tetragonal RhSn<sub>2</sub>(100) slab (I4/mcm, tetragonal), Sn-terminated, with Rh beneath by r2SCAN → mean of the two principal surface stresses (tension positive) 0.4 N/m
orthorhombic YNi<sub>2</sub>Si(100) slab (Pnma, orthorhombic), Y-terminated, with Si beneath by r2SCAN → mean of the two principal surface stresses (tension positive) 2.3 N/m
V<sub>2</sub>CP MAX phase(0001) slab (P6<sub>3</sub>/mmc, hexagonal), terminated by half a plane of P, with V beneath by r2SCAN → mean of the two principal surface stresses (tension positive) 4.4 N/m
trigonal ZnPtSbO<sub>6</sub>(0001) slab (P-31c, trigonal), terminated by half a plane of Zn, with 3 O beneath by r2SCAN → mean of the two principal surface stresses (tension positive) -2.3 N/m
monoclinic Sc<sub>5</sub>HfN<sub>4</sub>(100) slab (C2/m, monoclinic), Sc<sub>2</sub>N-terminated, with ScHfN<sub>2</sub> beneath by r2SCAN → mean of the two principal surface stresses (tension positive) 1.8 N/m
tetragonal Pd<sub>4</sub>S(100) slab (P-42<sub>1</sub>c, tetragonal), terminated by half a plane of S, with Pd beneath by r2SCAN → mean of the two principal surface stresses (tension positive) 1.1 N/m
La4Co2Sn5 (C2/m), (10-1) surface, ending in Sn over La by r2SCAN → mean of the two principal surface stresses (tension positive) 1.2 N/m
Th2Ga (I4/mcm), (101) surface, ending in Th over Ga by r2SCAN → mean of the two principal surface stresses (tension positive) 1.5 N/m
CoPt4 (I4/mmm), (105) surface, ending in CoPt4 over CoPt4 by r2SCAN → mean of the two principal surface stresses (tension positive) 3.8 N/m
Y2Pd2In (P4/mbm), (201) surface, ending in Pd over Y by r2SCAN → mean of the two principal surface stresses (tension positive) 0.9 N/m
orthorhombic Mg<sub>6</sub>Sn<sub>2</sub>Ge(001) slab (Immm, orthorhombic), terminated by half a plane of Mg<sub>2</sub>Ge, with Mg<sub>2</sub>Sn beneath by r2SCAN → mean of the two principal surface stresses (tension positive) 0.2 N/m
L12 NbZn<sub>3</sub>(110) slab, terminated by half a plane of Zn, with NbZn beneath by r2SCAN → mean of the two principal surface stresses (tension positive) 1.0 N/m
rhombohedral SrCuF<sub>6</sub>(10-11) slab (R-3m, rhombohedral), terminated by half a plane of Sr, with 2 F beneath by r2SCAN → mean of the two principal surface stresses (tension positive) -0.9 N/m
Heusler Ru2TiSn (Fm-3m), (100) surface, ending in half a plane of Ru over TiSn by r2SCAN → mean of the two principal surface stresses (tension positive) 2.0 N/m
monoclinic Pd<sub>3</sub>Sn<sub>4</sub>(001) slab (C2/m, monoclinic), PdSn-terminated, with Sn beneath by r2SCAN → mean of the two principal surface stresses (tension positive) 0.6 N/m
β′-Mg<sub>9</sub>Si<sub>5</sub>(10-10) slab, terminated by half a plane of Si, with 3 Mg beneath by r2SCAN → mean of the two principal surface stresses (tension positive) 0.5 N/m
GdNi4P2 (P42/mnm), (100) surface, ending in half a plane of Gd over Ni by r2SCAN → mean of the two principal surface stresses (tension positive) 1.2 N/m
Ti3As (P42/n), (001) surface, ending in As (out of TiAs) over Ti (out of TiAs) and Ti by r2SCAN → mean of the two principal surface stresses (tension positive) 1.2 N/m
PrNi (Cmcm), (001) surface, ending in PrNi over PrNi by r2SCAN → mean of the two principal surface stresses (tension positive) 0.8 N/m
tetragonal LaZn<sub>2</sub>InAl(001) slab (I-4m2, tetragonal), terminated by half a plane of La, with Zn beneath by r2SCAN → mean of the two principal surface stresses (tension positive) 0.4 N/m
monoclinic BaRh<sub>2</sub>Si<sub>2</sub>(001) slab (P2<sub>1</sub>/c, monoclinic), Si-terminated, with Rh and Si beneath by r2SCAN → mean of the two principal surface stresses (tension positive) 0.2 N/m
NdOs4B4 (P42/n), (100) surface, ending in half a plane of Nd over Os by r2SCAN → mean of the two principal surface stresses (tension positive) 0.2 N/m
orthorhombic Sc<sub>4</sub>O(110) slab (Cmce, orthorhombic), terminated by half a plane of O, with 2 Sc beneath by r2SCAN → mean of the two principal surface stresses (tension positive) 0.3 N/m
CsCl-type ScPd(110) slab, ScPd-terminated, with ScPd beneath by r2SCAN → mean of the two principal surface stresses (tension positive) 1.6 N/m